formula, symmetry, theory, result
Ca2Pd5Ga4, Fmmm, r²SCAN, interband imaginary permittivity ε″ at 3 eV 6.6; interband imaginary permittivity ε″ at 5 eV 5.1
TiV5Mo6, Immm, r²SCAN, interband imaginary permittivity ε″ at 3 eV 23; interband imaginary permittivity ε″ at 5 eV 15
Zr2V3Si4, P21/c, r²SCAN, interband imaginary permittivity ε″ at 3 eV 13; interband imaginary permittivity ε″ at 5 eV 10
NbRhIrZn, F-43m, r²SCAN, interband imaginary permittivity ε″ at 0.5 eV 51; interband imaginary permittivity ε″ at 0.75 eV 41; interband imaginary permittivity ε″ at 1 eV 25; interband imaginary permittivity ε″ at 1.25 eV 18; interband imaginary permittivity ε″ at 1.5 eV 19; interband imaginary permittivity ε″ at 2 eV 24
Sc6Si5, Ibam, r²SCAN, interband imaginary permittivity ε″ at 3 eV 11; interband imaginary permittivity ε″ at 5 eV 9.5
MoRh4Zn3, P4/mmm, r²SCAN, interband imaginary permittivity ε″ at 3 eV 23; interband imaginary permittivity ε″ at 5 eV 7.6
LaPtAlGe2, I4mm, r²SCAN, interband imaginary permittivity ε″ at 3 eV 16; interband imaginary permittivity ε″ at 5 eV 7.7
La4PNS2, P2/m, r²SCAN, interband imaginary permittivity ε″ at 3 eV 4.5; interband imaginary permittivity ε″ at 5 eV 6.5
La2Pd3CuGe4, P-4m2, r²SCAN, interband imaginary permittivity ε″ at 3 eV 8.2; interband imaginary permittivity ε″ at 5 eV 7.6
VCo2Ir, P4/mmm, r²SCAN, interband imaginary permittivity ε″ at 0.5 eV 70; interband imaginary permittivity ε″ at 0.75 eV 69; interband imaginary permittivity ε″ at 1 eV 44; interband imaginary permittivity ε″ at 1.25 eV 46; interband imaginary permittivity ε″ at 1.5 eV 52; interband imaginary permittivity ε″ at 2 eV 50
ordered ZrPdAgIn0.5Al0.5, P-4m2, r²SCAN, interband imaginary permittivity ε″ at 0.5 eV 22; interband imaginary permittivity ε″ at 0.75 eV 26; interband imaginary permittivity ε″ at 1 eV 32; interband imaginary permittivity ε″ at 1.25 eV 27; interband imaginary permittivity ε″ at 1.5 eV 22; interband imaginary permittivity ε″ at 2 eV 12
Ti2IrIn, P4/mmm, r²SCAN, interband imaginary permittivity ε″ at 3 eV 21; interband imaginary permittivity ε″ at 5 eV 14